DFT-LDA gives gallium-doped tetragonal Hf0.5Zr0.5O2 (space group P42/nmc) with Ga on 6.25% of its cation sites and compensating vacancies on 1.56% of its O sites (clamped to the polar phase's (001) plane at -1% biaxial strain, in its own lowest orientation, one quasi-random Hf15Zr15Ga2O63 cell) (remark: the same calculation in r2SCAN+rVV10 missed its lab check; linear only in small fields) a mean static permittivity (at fixed strain) of 38.1, a static permittivity normal to the film (at fixed strain, with its fourfold axis in the film's plane) of 48.7, a lowest principal static permittivity (at fixed strain) of 19.5, a middle principal static permittivity (at fixed strain) of 46.0 and a highest principal static permittivity (at fixed strain) of 48.8.
optB88-vdW//r2SCAN+rVV10 gives H2 adsorbed on amorphous TiO2 surface of 4.1 OH/nm² carrying the O-MoO2Cl* product of the MoO2Cl2 step O-H* + MoO2Cl2 → O-MoO2Cl* + HCl (1.46 nm² cell) (remark: not checked against measurements; one patch of a glass that a learned potential made; the precursor's own reaction is doubtful) a molecular adsorption energy (negative if bound) of -0.06 eV.
B2GP-PLYP-D3(BJ)//ωB97X-D3(BJ) predicts that the gas-phase dissociative electron attachment e⁻ + Mo(NtBu)2Br2 → Mo(NtBu)2Br⁻ + Br (remark: not checked against measurements) has a thermochemical threshold energy at 0 K of 2.36 eV.
r2SCAN meta-GGA gives an O atom (bonded to 1 In and 2 Ga; 3.12 Å from the defect) at an O vacancy holding one H (charge +1; as H on metal; the missing O was bonded to 2 In and 2 Zn; nearest metals In at 2.0 Å, Zn at 2.2 Å, In at 2.2 Å, Zn at 2.3 Å and Ga at 3.4 Å) in InGaZnO4 (amorphous, low density, 5.24 g/cm³) (remark: not checked against measurements; a learned potential made the glass; without the cell's charged background, about 0.2 eV higher per unit of positive charge; with the core hole its sign may differ) an initial-state O 1s binding-energy shift (relative to its element's mean in the defect-free film) of -0.01 eV and an initial-state O 1s binding-energy shift (relative to the same atom without the defect) of -0.03 eV.
r2SCAN-D4/SMD//B3LYP-D4 gives aqueous-phase rupture of the Ge–O linkage in Ge(OH)3-OSiH3, a cluster mimicking the oxide on SiGe, by the H2PO4⁻ anion (3 further explicit waters, etchant at 1 mol/L, an alternative to the lowest path found, associative path) (remark: this method missed its lab check) a Gibbs energy barrier at 25 °C (largest rise from the reactants or any minimum reached first) of 31.9 kJ/mol.
PBE0-D3(BJ)//ωB97X-D3(BJ) gives the gas-phase dissociative ionization e⁻ + LaCl2(NMe2) → LaCl(NMe2)⁺ + Cl + 2 e⁻ (remark: not checked against measurements) a thermochemical threshold energy at 0 K of 10.45 eV.
r2SCAN+rVV10 gives single Mo atom on suspended monolayer h-BN with a B monovacancy, 6% biaxial tension applied (where it lands) (remark: this method missed its lab check) a distance from the sheet's mid-plane of 0.83 Å.
RPBE//rev-vdW-DF2 gives the reaction Pt(cyclo[CCHCHCHCH])* → Pt* + cyclo[CCHCHCHCH]* on Si-terminated PtSi(011) (axes b < a < c) (remark: this method puts whole depositions too far uphill) a reaction energy (each species adsorbed separately) of 0.31 eV.